At the PBEsol level, ordered LiCd₀.₅Mg₀.₅ (F4̄3m) shows a density of states within about 0.2 eV of the Fermi level of 0.371 states/eV per atom, a mean Fermi velocity of 9.385 10⁵ m/s, a shear modulus (Hill average) of 16.67 GPa, a Young's modulus (Hill average) of 42.70 GPa, an elastic constant C11 of 40.59 GPa and an elastic constant C12 of 28.33 GPa. At the LDA (VWN) level, PtPdGe₂Si₂ (R3̄m) shows a density of states within about 0.2 eV of the Fermi level of 0.368 states/eV per atom. According to M06-SX, VRh₃ (Pm3̄m) ((111)-plane biaxial strain: +2.4%, cell clamped out of plane) has a density of states within about 0.2 eV of the Fermi level of 0.319 states/eV per atom and a mean Fermi velocity of 8.800 10⁵ m/s. According to PBEsol, AgIn₃N₂Se₂ (P4̄m2) has a density of states within about 0.2 eV of the Fermi level of 0.176 states/eV per atom. According to r2SCAN+rVV10+SOC, RuCoAg₂Al₆ (P3m1) has a density of states within about 0.2 eV of the Fermi level of 0.336 states/eV per atom. According to PBEsol, BaAgAl₆ (P4/mmm) (at the lattice parameters of BaAgZn₆) has a density of states within about 0.2 eV of the Fermi level of 0.277 states/eV per atom. According to rev-vdW-DF2, Zr3S3Se2Te (P3m1) (+0.8% biaxial strain in the (0001) plane) has a density of states within about 0.2 eV of the Fermi level of 0.212 states/eV per atom, an energy relative to the unstrained cell of 1.251 meV/atom and a mean in-plane stress, positive in tension of 1.016 GPa. According to optB88-vdW, TaWN₂ (P6̄m2) has a density of states within about 0.2 eV of the Fermi level of 0.435 states/eV per atom and a mean Fermi velocity of 5.229 10⁵ m/s. At the HISS level, TiPd₃Au₂ (Cmmm) shows a density of states within about 0.2 eV of the Fermi level of 0.330 states/eV per atom. At the r²SCAN level, Fe₃Ir₅CoNi (Pm) (remark: doubtful: the cells may be in different spin or electronic states, so their differences needn't come from the stated change) shows a density of states within about 0.2 eV of the Fermi level of 1.078 states/eV per atom, a spin polarisation near the Fermi level of 16.69 % and a largest spin moment on one atom of 2.860 μB. According to SCAN+rVV10, VTaGe (I4/mmm) (at the lattice parameters of HfTaGe) has a density of states within about 0.2 eV of the Fermi level of 0.829 states/eV per atom, a spin polarisation near the Fermi level of 29.30 % and a largest spin moment on one atom of 2.129 μB. According to PBEsol, AgCu₈ (P3̄1m) (under uniaxial strain of -0.5% in the [11̄00] direction) (remark: doubtful: the k-mesh, or the interpolation on it, may be too coarse) has a density of states within about 0.2 eV of the Fermi level of 0.264 states/eV per atom.